First-principles data

Formula	Space group	Method	Result
TlBaNbS4	Pnma	r2SCAN+rVV10	number of 6s electrons per thallium atom in filled states 1.9; VBM-referenced center of mass of the occupied Tl 6s partial DOS -3.90 eV; number of 6p electrons per thallium atom in filled states 0.8; number of 5p electrons per barium atom in filled states 6.0; VBM-referenced center of mass of the occupied Ba 5p partial DOS -11.97 eV; number of 4d electrons per niobium atom in filled states 3.9
ScCrPt4Ga2	P4/mmm	r2SCAN + spin-orbit coupling	MAE/V 2.81 MJ/m³; magnetocrystalline anisotropy (MCA) 2.1 meV per magnetic atom
RbLiZrTe3	P21/m	r2SCAN+rVV10 shifted to the HSE06 gap	refractive index n (λ → ∞) 2.88; ε_∞ 8.31; refractive index at 589 nm 3.52; long-wavelength birefringence 0.584; refractive-index anisotropy at 589 nm 0.957; lowest photon energy with direct absorption coefficient α_dir ≥ 1 μm⁻¹ 1.13 eV
CoAl3O6	R3	r2SCAN+U	energy above the convex hull 23 meV/atom; D_calc 4.60 g cm⁻³
monoclinic MnV2O6	-	r2SCAN+U shifted to the HSE06 gap	refractive index n for 589 nm light polarised at 6° to the c axis 2.55; refractive index along the b axis at 589 nm 2.55; refractive index at 589 nm nearly normal to the bc plane 2.95
Sr3MgBr8	C222	r2SCAN+rVV10	closest Mg–Br contact distance 2.67 Å; closest Sr–Br contact distance 2.99 Å
La2AuGaAl6	P4mm	r²SCAN	mean Bader effective charge Q_B of La 1.42 e; mean Bader effective charge Q_B of Au -3.06 e; mean Bader effective charge Q_B of Ga -2.04 e; mean Bader effective charge Q_B of Al 0.38 e
EuPdAt4O12	C2	r²SCAN	number of 6p electrons per astatine atom in filled states 2.1; band center ε_6p − E_F of occupied At states -7.77 eV; number of 2p electrons per oxygen atom in filled states 4.9; band center ε_2p − E_F of occupied O states -5.21 eV